Calculated properties

Crystal  Case  Theory  Remark  ¹⁷O QCC (C_Q) [MHz]
a-InGaZnO4 model prepared by cooling at 270 K/ps  O atom (bonded to 1 In, 2 Ga and 1 Zn; to 1 In, 1 Ga and 1 Zn without the defect; 3.31 Å from the defect) at interstitial H (charge +1; as a hydroxyl; nearest metals Ga at 2.5 Å, In at 2.7 Å, Zn at 3.0 Å, In at 3.2 Å and Ga at 3.6 Å)  HSE06 on r²SCAN geometries  such values missed their lab check; a learned potential made the glass  -4.57